Crystal	Space group	System	Functional	Remark	Result
wurtzite ZnO	P63mc	N on O's site, charge +1, spin 1, about C1 symmetry, nucleus: O with 4 Zn at 1.92 to 2.00 Å, 3.18 Å from the atom with the most spin	DFT-HSE06	this charge is never the stable one	isotropic ¹⁷O hyperfine coupling a -3.40 MHz; axial ¹⁷O hyperfine coupling b (A∥ = a + 2b) -4.43 MHz; quadrupole coupling eQVzz/h of ¹⁷O -0.97 MHz; field-gradient asymmetry η 0.61; net spin on the atom (in its Voronoi cell) 0.047 electrons; net s spin on the atom (in its PAW sphere) 0.001 electrons
alpha-quartz SiO₂	P3₂21, No. 154	interstitial Cu atom, charge 0, spin 1/2, about C2 symmetry, nucleus: O with 2 Si at 1.61 to 1.62 Å, 3.35 Å from the atom with the most spin, mean of 2 alike	DFT-HSE06	this charge is never the stable one	isotropic ¹⁷O hyperfine coupling a -6.84 MHz; axial ¹⁷O hyperfine coupling b (A∥ = a + 2b) -0.74 MHz; quadrupole coupling eQVzz/h of ¹⁷O -5.48 MHz; field-gradient asymmetry η 0.12; net spin on the atom (in its Voronoi cell) 0.011 electrons; net s spin on the atom (in its PAW sphere) 0.001 electrons
θ-Al2O3	C2/m	vacancy of Al, charge 0, spin 3/2, on the Al site with 4 O at a mean 1.77 Å, about C2 symmetry, nucleus: O with 3 Al at 1.75 to 1.85 Å, 2.7 Å from the atom with the most spin, mean of 2 alike	DFT-HSE06	the ground state is unsure	isotropic ¹⁷O hyperfine coupling a -1.63 MHz; axial ¹⁷O hyperfine coupling b (A∥ = a + 2b) -1.18 MHz; quadrupole coupling eQVzz/h of ¹⁷O 3.68 MHz; field-gradient asymmetry η 0.30; net spin on the atom (in its Voronoi cell) 0.020 electrons; net s spin on the atom (in its PAW sphere) 0.001 electrons
monoclinic HfO₂	-	Ni on the Hf site, charge 0, spin 1, about C1 symmetry, nucleus: O with 3 Hf at 2.03 to 2.16 Å, 4.5 Å from the atom with the most spin	r²SCAN on HSE06 geometries	the ground state is unsure; in a test radical the isotropic part was over 25% off the all-electron value	isotropic ¹⁷O hyperfine coupling a -3.97 MHz; axial ¹⁷O hyperfine coupling b (A∥ = a + 2b) -3.81 MHz
tetragonal SrTiO₃	I4/mcm, No. 140	Cu on the Ti site, charge -2, spin 1/2, about C1 symmetry, nucleus: O with 2 Ti at 1.93 to 2.03 Å and 2 Sr at 2.67 to 2.69 Å, 5.86 Å from the atom with the most spin	DFT-HSE06	some of the distortion may be the host's own	isotropic ¹⁷O hyperfine coupling a -2.73 MHz; axial ¹⁷O hyperfine coupling b (A∥ = a + 2b) -0.52 MHz; quadrupole coupling eQVzz/h of ¹⁷O -1.20 MHz; field-gradient asymmetry η 0.13; net spin on the atom (in its Voronoi cell) 0.003 electrons; net p spin on the atom (in its PAW sphere) 0.002 electrons
anatase TiO₂	-	Al on the Ti site, charge +1, spin 1, about Cs symmetry, nucleus: O with 3 Ti at 1.91 to 2.00 Å, 2.73 Å from the atom with the most spin, mean of 2 alike	PBEsol on HSE06 geometries	a lower, rearranged state exists	isotropic ¹⁷O hyperfine coupling a -3.23 MHz; axial ¹⁷O hyperfine coupling b (A∥ = a + 2b) -4.22 MHz; net spin on the atom (in its Voronoi cell) 0.053 electrons
InGaZnO₄	P2/m, No. 10	pair made of an interstitial H atom and an O interstitial, Ga and Zn ordered in rows, charge 0, spin 1/2, about C1 symmetry, nucleus: O with 1 Ga at 1.82 Å and 2 Zn at 2.05 to 2.20 Å, with the most spin	DD-PBE0 on HSE06 geometries	this charge is never the stable one	isotropic ¹⁷O hyperfine coupling a -39.2 MHz; axial ¹⁷O hyperfine coupling b (A∥ = a + 2b) -109 MHz; quadrupole coupling eQVzz/h of ¹⁷O -10.4 MHz; net spin on the atom (in its Voronoi cell) 0.670 electrons
Si₂N₂O	Cmc2₁, No. 36	pair made of O on the N site and a Si vacancy, charge -2, spin 1/2, about C1 symmetry, nucleus: O with 2 Si at 1.62 Å, part of the defect, 3.04 Å from the atom with the most spin	PBEsol on HSE06 geometries	-	isotropic ¹⁷O hyperfine coupling a 1.66 MHz; axial ¹⁷O hyperfine coupling b (A∥ = a + 2b) -0.17 MHz; quadrupole coupling eQVzz/h of ¹⁷O -4.68 MHz; net spin on the atom (in its Voronoi cell) 0.000 electrons
monoclinic ZrO2	P21/c	vacancy of Zr, charge -1, spin 1/2, about C1 symmetry, nucleus: O with 1 O at 1.31 Å and 2 Zr at 2.20 to 2.39 Å, 1.31 Å from the atom with the most spin	DD-PBE0 on HSE06 geometries	the state is in doubt	isotropic ¹⁷O hyperfine coupling a -29.6 MHz; axial ¹⁷O hyperfine coupling b (A∥ = a + 2b) -57.8 MHz; quadrupole coupling eQVzz/h of ¹⁷O -13.7 MHz; net spin on the atom (in its Voronoi cell) 0.326 electrons
MgO	-	C on the O site, charge +3, spin 1/2, about Cs symmetry, nucleus: O with 1 C at 1.43 Å and 5 Mg at 2.11 to 2.41 Å, 1.43 Å from the atom with the most spin, mean of 2 alike	r²SCAN on HSE06 geometries	this charge is never the stable one; in a test radical the isotropic part was over 25% off the all-electron value	isotropic ¹⁷O hyperfine coupling a -24.3 MHz; axial ¹⁷O hyperfine coupling b (A∥ = a + 2b) -17.3 MHz
rutile SnO₂	-	N on the O site, charge +3, spin 1, about C1 symmetry, nucleus: O with 1 N at 1.27 Å and 2 Sn at 2.30 to 2.31 Å, 1.27 Å from the atom with the most spin	DFT-HSE06	this charge is never the stable one	isotropic ¹⁷O hyperfine coupling a -20.8 MHz; axial ¹⁷O hyperfine coupling b (A∥ = a + 2b) 20.5 MHz; quadrupole coupling eQVzz/h of ¹⁷O -8.46 MHz; field-gradient asymmetry η 0.09; net spin on the atom (in its Voronoi cell) 0.450 electrons; net s spin on the atom (in its PAW sphere) 0.007 electrons
α-quartz GeO2	P3121	vacancy of Ge, charge -3, spin 1/2, about C1 symmetry, nucleus: O with 2 Ge at 1.73 to 1.89 Å, part of the defect, 3.89 Å from the atom with the most spin	DD-PBE0 on HSE06 geometries	this charge is never the stable one	isotropic ¹⁷O hyperfine coupling a 0.04 MHz; axial ¹⁷O hyperfine coupling b (A∥ = a + 2b) -0.16 MHz; quadrupole coupling eQVzz/h of ¹⁷O -6.20 MHz; net spin on the atom (in its Voronoi cell) 0.000 electrons
monoclinic Ga₂O₃	-	pair made of an O interstitial and an O interstitial, charge -1, spin 1/2, about Ci symmetry, nucleus: O with 1 O at 1.30 Å and 1 Ga at 1.97 Å, part of the defect and with the most spin, mean of 2 alike	DFT-HSE06	this charge is never the stable one	isotropic ¹⁷O hyperfine coupling a -42.8 MHz; axial ¹⁷O hyperfine coupling b (A∥ = a + 2b) -82.1 MHz; net spin on the atom (in its Voronoi cell) 0.446 electrons; net s spin on the atom (in its PAW sphere) 0.008 electrons; net p spin on the atom (in its PAW sphere) 0.381 electrons
4H-SiC	P6₃mc, No. 186	pair made of B on the C site and O on the C site, 4H polytype, charge 0, spin 1/2, on the hexagonal site of C and the quasi-cubic site of C, about Cs symmetry, nucleus: O with 3 Si at 1.81 to 1.88 Å, part of the defect, 2.63 Å from the atom with the most spin	DD-PBE0 on HSE06 geometries	-	isotropic ¹⁷O hyperfine coupling a -169 MHz; axial ¹⁷O hyperfine coupling b (A∥ = a + 2b) -9.71 MHz; quadrupole coupling eQVzz/h of ¹⁷O 6.17 MHz; net spin on the atom (in its Voronoi cell) 0.107 electrons